Calculated properties

Li2BaCaSb2 [P-3m1] by GGA-PBEsol (remark: without LO-TO splitting) -> ω_max(Γ) 367 cm-1
ordered Mg0.4Zn0.6S0.8Te0.2 [R3m, rhombohedral], under biaxial strain of -1.5% in the (0001) plane by GGA-PBEsol (remark: doubtful: differences from other cells or methods may come from unequal k-meshes, smearings or other settings; without LO-TO splitting) -> ω_max(Γ) 387 cm-1
ordered GaP0.8As0.2 [Imm2, orthorhombic] by r²SCAN (remark: without LO-TO splitting) -> ω_max(Γ) 387 cm-1
Cl6Na2RbRh [R3, rhombohedral] by r²SCAN (remark: without LO-TO splitting) -> ω_max(Γ) 308 cm-1
Br2Ca2O2Zn [C2/m, monoclinic] by r²SCAN+D3(BJ)-ATM (remark: without LO-TO splitting) -> ω_max(Γ) 680 cm-1
AgGaSi5 [P4/mmm] by MACE-MPA-0 (machine-learned potential) (remark: without LO-TO splitting) -> ω_max(Γ) 273 cm-1
GeMn3Nb2 [R-3m, rhombohedral] by r²SCAN (remark: without LO-TO splitting) -> ω_max(Γ) 393 cm-1
Al4Ge3InLa2 [Amm2, orthorhombic] by MACE-MPA-0 (machine-learned potential) (remark: without LO-TO splitting) -> ω_max(Γ) 309 cm-1
RbTaF6 [Fm-3m], +2% uniaxial strain along [001] by r²SCAN (remark: without LO-TO splitting) -> ω_max(Γ) 690 cm-1
TaW3Mo4 [Pmmm], +1.5% biaxial strain in the (100) plane by EAM (force field) (remark: without LO-TO splitting) -> ω_max(Γ) 251 cm-1
ordered CdBe2S1.5Se1.5 [P3m1, trigonal] by HSE (remark: without LO-TO splitting) -> ω_max(Γ) 647 cm-1
MnPbRhTi [F-43m, cubic] by vdW-DF3-opt2 (remark: without LO-TO splitting) -> ω_max(Γ) 219 cm-1
ordered TaVW0.5Mo0.5 [P4mm, tetragonal], fixed Ta2V2WCr cell by r²SCAN (remark: without LO-TO splitting) -> ω_max(Γ) 306 cm-1
HfCoZn [Cmcm] by HSE (remark: without LO-TO splitting) -> ω_max(Γ) 263 cm-1
GaIn2P3 [I-4m2, tetragonal] by GGA-PBEsol (remark: without LO-TO splitting) -> ω_max(Γ) 342 cm-1
Be2N3P [Cmc21, orthorhombic] by r²SCAN (remark: without LO-TO splitting) -> ω_max(Γ) 1024 cm-1
BaGa2Te4 [Cccm], on the lattice of SrGa2Te4 by HSE (remark: without LO-TO splitting) -> ω_max(Γ) 244 cm-1
B6W2Y [P6/mmm, hexagonal] by MACE-MPA-0 (machine-learned potential) (remark: without LO-TO splitting) -> ω_max(Γ) 897 cm-1
NbSe4Ti [P2/m, monoclinic] by r²SCAN+D3(BJ) (remark: without LO-TO splitting) -> ω_max(Γ) 315 cm-1
BaLaAl2O6 [Fm-3m] by HSE (remark: without LO-TO splitting) -> ω_max(Γ) 717 cm-1
AgNi5Sn2 [Amm2, orthorhombic] by MACE-MPA-0 (machine-learned potential) (remark: without LO-TO splitting) -> ω_max(Γ) 223 cm-1
AsBi3Nb3Ta [Pmm2, orthorhombic], -1.2% axial strain in the [010] direction by r²SCAN (remark: without LO-TO splitting) -> ω_max(Γ) 236 cm-1
Al6Ga3Hf2Zr [Fmmm, orthorhombic], under biaxial strain of +0.8% in the (001) plane by r²SCAN (remark: without LO-TO splitting) -> ω_max(Γ) 328 cm-1
MoP2 [C2/m, monoclinic] by HSE (remark: without LO-TO splitting) -> ω_max(Γ) 511 cm-1
Cr2O6Sr3 [I4/mmm, tetragonal] by r²SCAN (remark: without LO-TO splitting) -> ω_max(Γ) 684 cm-1
Ni8Sn [I4/mmm, tetragonal], under biaxial strain of +1.5% in the (001) plane by SevenNet-l3i5 (machine-learned potential) (remark: without LO-TO splitting) -> ω_max(Γ) 246 cm-1
Ag2MnSiS3Se [Cm] by GGA-PBEsol (remark: without LO-TO splitting) -> ω_max(Γ) 478 cm-1
ScNb2Si [P4/mmm], on the lattice of ScNb2Al by GGA-PBEsol (remark: without LO-TO splitting) -> ω_max(Γ) 317 cm-1
O4SbTa [I41/a, tetragonal] by GGA-PBEsol (remark: without LO-TO splitting) -> ω_max(Γ) 771 cm-1
ordered HfSe1.5Te0.5 [Cm, monoclinic], at 4 GPa by rVV10 (remark: without LO-TO splitting) -> ω_max(Γ) 211 cm-1
AgAu3 [Pmm2, orthorhombic] by GGA-PBEsol (remark: without LO-TO splitting) -> ω_max(Γ) 160 cm-1
Na7O6Ta [R3, rhombohedral] by GGA-PBEsol (remark: without LO-TO splitting) -> ω_max(Γ) 663 cm-1